Computed values

According to r2SCAN+rVV10 on rescaled r2SCAN geometries, C_i diffusion in hexagonal ruthenium (space group P63/mmc, hexagonal) (remark: the same calculation in r2SCAN missed its lab check on diffusivities) has a diffusion barrier along [001] without ZPE correction of 1.48 eV and an energy barrier for [001] diffusion with zero-point vibrational energy from r2SCAN of 1.47 eV. According to PBEsol on rescaled r2SCAN geometries, Ar migration by the interstitial mechanism in CuAl2 (space group I4/mcm) (remark: not checked against measurements; the small cell strains the interstitial, raising its energy; the small cell strains the saddle, raising its energy) has a diffusion barrier along [001] without ZPE correction of 0.08 eV and an energy barrier for [001] diffusion with zero-point vibrational energy from r2SCAN of 0.07 eV.